Calculated properties

Q: What does PBE give for a (11-20)-oriented surface of trigonal HfTiTaN3 in P3m1, trigonal (film 9.2 angstroms in thickness)?
A: The density of states within about 0.2 eV of the Fermi level is 0.477 states/eV per atom.